Calculated properties

thermal ALD of TiSi2 on Si-terminated C49-TiSi2(021) (axes a < c < b) from Ti(N(CH3)2)2Cl2, then Si3H8, doses: 10 Pa for 2 s then 100 Pa for 10 s, with 5 s purges by a mean-field microkinetic model on r2SCAN+rVV10//rev-vdW-DF2 (worse than guessing on published processes) (remark: this model missed its lab check; growth from the precursor alone may be false; the model has no sink for the precursor's carbon, so any that stays limits growth; some by-products' volatility is assumed; self-limited growth, with solid Si3N4 favoured; the precursor alone deposits more if its residues can form a compound; not yet steady) → net number of Si atoms deposited per unit area per cycle at 400 °C 0.51 atoms/nm², net number of Ti atoms deposited per unit area per cycle at 400 °C 0.25 atoms/nm²